DFT results

alpha-cristobalite SiO2 (101) (fluorine coverage: 4.9 atoms/nm²), recoil ejection of SiF from the surface, kick along the outward normal to the group SiF as a whole, which has 3 Si-O bonds to the surface and whose Si lies 1.45 Å below the highest atom, 1.63 nm² cell at 0 K, one trajectory after a recoil of 24.24 eV / r2SCAN molecular dynamics / rise in potential energy 5.45 fs into the simulation 2.92 eV / rise in potential energy 11.11 fs into the simulation 7.66 eV / rise in potential energy 18.4 fs into the simulation 12.02 eV / rise in potential energy 26.95 fs into the simulation 14.78 eV / rise in potential energy 37.5 fs into the simulation 16.62 eV / rise in potential energy 48.12 fs into the simulation 16.83 eV
Si(100)-(2×1) with H-saturated dimers (1 H on each dimer Si), one impact of a neutral 25 eV He atom, incident along the normal, on a line that passes 1.92 Å from Si 1.2 Å below the top and 0.14 Å from Si 2.5 Å below the top, slab at 0 K, depths below the host's highest atom, negative above it / r2SCAN molecular dynamics (remark: the pseudopotentials make the closest collision's repulsion too low; one trajectory, not a mean) / rise in potential energy 0.4 fs into the simulation 0.01 eV / rise in potential energy 2.2 fs into the simulation 0.02 eV / rise in potential energy 4.1 fs into the simulation 0.07 eV / rise in potential energy 6 fs into the simulation 0.32 eV / rise in potential energy 7.9 fs into the simulation 1.35 eV / rise in potential energy 9.9 fs into the simulation 4.49 eV
C(0001) (graphite), one impact of a neutral 5 eV Ar atom, incident at 60° from the normal, on a line that passes 1.74 Å from C at the top and 1.03 Å from C at the top, slab at 0 K, depths below the host's highest atom, negative above it / r2SCAN molecular dynamics (remark: the total energy wasn't well conserved; one trajectory, not a mean) / rise in potential energy 88.4 fs into the simulation 0.91 eV / rise in potential energy 119.6 fs into the simulation 0.62 eV / rise in potential energy 135.2 fs into the simulation 0.68 eV / rise in potential energy 150.7 fs into the simulation 0.64 eV / rise in potential energy 181.9 fs into the simulation 0.33 eV / rise in potential energy 223.5 fs into the simulation 0.15 eV
clean Pt(111), one impact of a neutral 6.8 eV Xe atom, incident at 45° from the normal, on a line that passes 0.97 Å from Pt at the top and 1.34 Å from Pt at the top, slab at 0 K, depths below the host's highest atom, negative above it / r2SCAN molecular dynamics (remark: one trajectory, not a mean) / rise in potential energy 129 fs into the simulation 2.86 eV / rise in potential energy 135 fs into the simulation 2.84 eV / rise in potential energy 193 fs into the simulation 1.81 eV / rise in potential energy 246.9 fs into the simulation 1.92 eV / rise in potential energy 273.8 fs into the simulation 1.72 eV / rise in potential energy 327.9 fs into the simulation 1.16 eV
clean W(100), one impact of a neutral 15 eV He atom, incident along the normal, on a line that passes 0.46 Å from W at the top and 1.80 Å from W 1.5 Å below the top, slab at 0 K, depths below the host's highest atom, negative above it / r2SCAN molecular dynamics (remark: one trajectory, not a mean) / rise in potential energy 0.5 fs into the simulation 0.02 eV / rise in potential energy 2.9 fs into the simulation 0.09 eV / rise in potential energy 5.3 fs into the simulation 0.24 eV / rise in potential energy 7.8 fs into the simulation 1.43 eV / rise in potential energy 10.5 fs into the simulation 12.79 eV / rise in potential energy 11.9 fs into the simulation 7.87 eV
initially bare TiN(100), then modified (N replaced by O: 1.4 per nm²), recoil ejection of TiO from the surface, kick along the outward normal to the group TiO as a whole with ligands that it shared with its neighbours, which has 4 Ti-N and 4 O-Ti bonds to the surface and whose Ti lies 0.20 Å below the highest atom, 0.71 nm² cell at 0 K, one trajectory after a recoil of 11.17 eV / r2SCAN molecular dynamics / rise in potential energy 109.96 fs into the simulation 9.25 eV / rise in potential energy 139.62 fs into the simulation 8.90 eV
clean GaAs(110) surface, recoil ejection of As from the surface, kick along the outward normal to the As atom, which has 3 As-Ga bonds to the surface and is outermost, 1.35 nm² cell at 0 K, one trajectory after a recoil of 7.916 eV / r2SCAN molecular dynamics / rise in potential energy 13.18 fs into the simulation 0.92 eV / rise in potential energy 24.25 fs into the simulation 2.26 eV / rise in potential energy 39.73 fs into the simulation 3.76 eV / rise in potential energy 58.73 fs into the simulation 4.74 eV / rise in potential energy 81.86 fs into the simulation 5.37 eV / rise in potential energy 109.38 fs into the simulation 5.82 eV
clean (-111) surface of monoclinic HfO2, one impact of a neutral 50 eV Ar atom, incident along the normal, on a line that passes 0.80 Å from O 1.2 Å below the top and 1.59 Å from Hf 1.2 Å below the top, slab at 0 K, depths below the host's highest atom, negative above it / r2SCAN molecular dynamics (remark: one trajectory, not a mean) / rise in potential energy 25.2 fs into the simulation 21.40 eV / rise in potential energy 30.4 fs into the simulation 18.11 eV / rise in potential energy 79.3 fs into the simulation 28.62 eV / rise in potential energy 173.9 fs into the simulation 25.46 eV / rise in potential energy 244.6 fs into the simulation 24.22 eV / rise in potential energy 384.7 fs into the simulation 18.89 eV
clean Cu(111), one impact of a neutral 25 eV Ar atom, incident along the normal, on a line that passes 0.71 Å from Cu at the top and 1.90 Å from Cu at the top, slab at 0 K, depths below the host's highest atom, negative above it / r2SCAN molecular dynamics (remark: one trajectory, not a mean) / rise in potential energy 1.2 fs into the simulation -0.03 eV / rise in potential energy 7.1 fs into the simulation -0.02 eV / rise in potential energy 13 fs into the simulation 0.19 eV / rise in potential energy 19 fs into the simulation 1.36 eV / rise in potential energy 25.4 fs into the simulation 8.92 eV / rise in potential energy 28.6 fs into the simulation 13.87 eV
Si0.5Ge0.5(100)-(2×1), with one H on each dimer atom, then modified (added HCl: 1.6 per nm²), recoil ejection of GeH2 from the surface, kick along the outward normal to the group GeH2 as a whole, which has 1 Ge-Ge and 1 Ge-Si bonds to the surface and whose Ge lies 1.82 Å below the highest atom, 1.22 nm² cell at 0 K, one trajectory after a recoil of 5.786 eV / r2SCAN molecular dynamics / rise in potential energy 13.99 fs into the simulation 0.78 eV / rise in potential energy 29.39 fs into the simulation 2.09 eV / rise in potential energy 49.17 fs into the simulation 3.38 eV / rise in potential energy 76.61 fs into the simulation 4.17 eV / rise in potential energy 117.66 fs into the simulation 4.76 eV / rise in potential energy 166.52 fs into the simulation 4.53 eV
Mo(110), with half a layer of O in threefold hollows (2×1), recoil ejection of Mo from the surface, kick along the outward normal to the Mo atom, which has 10 Mo-Mo and 1 Mo-O bonds to the surface and lies 1.20 Å below the highest atom, 1.12 nm² cell at 0 K, one trajectory after a recoil of 9.246 eV / r2SCAN molecular dynamics / rise in potential energy 122.28 fs into the simulation 7.18 eV / rise in potential energy 161.28 fs into the simulation 7.52 eV / rise in potential energy 206.28 fs into the simulation 7.78 eV / rise in potential energy 260.28 fs into the simulation 7.54 eV